Simulation summary

With ωB97M-V without VV10//ωB97X-D3(BJ), we obtain for gaseous CH2CHO (name: vinoxy radical) a dipole moment of 3.05 D. With ωB97M-V without VV10//ωB97X-D3(BJ), we obtain for gaseous BF(OH2) (name: aquafluoroboron) (remark: not checked against measurements) a mean static electronic polarizability of 4.56 Å³. Calculations on the gas-phase reaction [ZnCl(OtBu)]2 → 2 ZnCl(OtBu) with ωB97M(2)//PBE0-D3(BJ) (remark: not checked against measurements) yield a dissociation enthalpy at 298 K of 199.8 kJ/mol. With rev-vdW-DF2//r2SCAN+rVV10, we obtain for the reaction SiH2Cl2(g) → SiHCl2* + H* (dissociative adsorption) at two neighbouring top atoms (bare C and bare C) on otherwise H-terminated 4H-SiC(0001̄) (0.98 nm² simulation cell) (remark: not checked against measurements) an adsorption energy before reaction (negative if bound) of -0.38 eV and a reaction energy (from the separated reactants to the product) of -4.52 eV. Calculations on wurtzite-structure AlN with 66.7% of its cation sites occupied by Ga (σ = 0, Ga₃₂Al₁₆N₄₈ SQS (one configuration), lowest path found for P reversal of 48 f.u., no constraint on the path) with HSE06 on r2SCAN+rVV10 geometries yield a calculated band gap (at the transition state) of 3.73 eV. Calculations on the reaction HBr(g) → Br(surface) + 1/2 H2(g) on Br-adsorbed Ru(0001) (θ = 1.3 Br/nm², initially adsorbate-free surface) (in-plane supercell area: 0.76 nm2) with RPBE//r2SCAN+rVV10 (remark: r2SCAN+rVV10 missed its lab check) yield a mean reaction energy (from zero up to this coverage) of -1.46 eV. With HSE06 ΔSCF on r2SCAN+rVV10 geometries, we obtain for an F atom (bonded to N) of gaseous nitrosyl fluoride (FNO) (isolated-molecule calculation) a core-level F 1s binding energy (from the vacuum level, calibrated to one measured line) of 691.70 eV and a core-level F 1s binding-energy shift (relative to F bonded to H in gaseous HF) of -2.61 eV. Calculations on a F dopant on a N site adjacent to a F dopant on a N site in GaN (charge 0, atom: F with 2 Ga at 1.91 to 2.05 Å and 1 F at 2.46 Å, part of the defect) with PBEsol ΔSCF on r2SCAN geometries (remark: such values missed their lab check, which had only other elements) yield a core-level F 1s binding-energy shift (relative to F on N's site at charge +2) of -2.15 eV. With PBE0-D3(BJ)/SMD//B3LYP-D4, we obtain for the aqueous transformation of the reactants HCl and Y(OH)₂(OY(OH)₂(H₂O))(H₂O) into the products YCl(OH)₂(H₂O) and Y(OH)₃(H₂O) (un-ionized molecules at 1 M in pure water, without explicit solvation) (remark: checked against only a few measurements) a Gibbs energy of reaction at 25 °C of -40.0 kJ/mol. Calculations on a Ga atom (bonded to 4 O; 2.35 Å from the defect) at interstitial H (charge -1; as H on metal; nearest metals Zn at 1.6 Å, In at 2.1 Å, Ga at 2.3 Å, Ga at 2.9 Å and Ga at 3.0 Å) in amorphous InGaZnO₄ generated with a cooling rate of 270 K/ps with r2SCAN (remark: such values missed their lab check; a learned potential made the glass; usually not the lowest form at this charge) yield a quadrupole coupling C_Q of ⁷¹Ga of 18.0 MHz and a field-gradient asymmetry η of 0.79. With r2SCAN, we obtain for a •Al≡N3 center near the Si₃N₄ interface with polar Al₀.₂₅Ga₀.₇₅N surfaces (0.7 Å into the Al0.25Ga0.75N from interface 1, the metal face, (0001), of Al0.25Ga0.75N against Si3N4, total charge +1, reaction: Al-H + H on an anion → bare Al + H2) (remark: one path at one site in one model; only H's modes are counted; not checked against measurements) a zero-point correction to the forward barrier (with hydrogen) of -0.118 eV, a zero-point correction to the forward barrier (with deuterium) of -0.084 eV, a zero-point correction to the reverse barrier (with hydrogen) of -0.028 eV, a zero-point correction to the reverse barrier (with deuterium) of -0.020 eV, a zero-point correction to the reaction energy (with hydrogen) of -0.090 eV and a zero-point correction to the reaction energy (with deuterium) of -0.064 eV. With DD-r2SCAN, we obtain for an In dopant on a Zr site in m-O₂Zr (spin-polarized, total moment 1 μB at charge state 0 and 0 μB at charge state -1) (remark: the same atoms are lower as another defect; such values missed their lab check) a vertical emission energy if radiative (electron capture at charge 0) of 3.53 eV.